DFT results

We ran DFT-r2SCAN on In2Al5Sb6As (R3m) (-4.5% biaxial strain in the (0001) plane, other dimensions held) and found that its mean in-plane stress, positive in tension is -7.178 GPa. We ran DFT-PBEsol on Mn2CoGe (P4/mmm) (+1.5% biaxial strain in the (001) plane) and found that its mean in-plane stress, positive in tension is 4.108 GPa.